Calculated properties

formula	symmetry	functional	remark	calculated least direct gap [eV]
sodalite-type Mg4P6N12S	-	DFT-HSE06	-	6.44
Ruddlesden-Popper strontium orthotitanate	I4/mmm	DFT-r2SCAN	-	2.60
CuTcO4	P-43m	DFT-r2SCAN	-	1.66
CsTh2N3	P-3m1	r²SCAN+rVV10	-	1.20
ErPS	Pnma	DFT-HSE06	4f levels left out	0.66
Pb2O(SO4)	C2/m	DFT-HSE06	-	4.50
Rb2BiF5	Cmcm	DFT-HSE06	-	6.64
Ga2CrO6	P-31m	r²SCAN+rVV10	-	0.65
YBiO4	P2/c	DFT-HSE06	-	2.26
InOF (indium oxyfluoride)	Fddd	DFT-HSE06	-	3.11
TlPbPO4	Pnma	DFT-HSE06	-	4.62
double perovskite Cs2KInF6	-	DFT-HSE06	-	8.03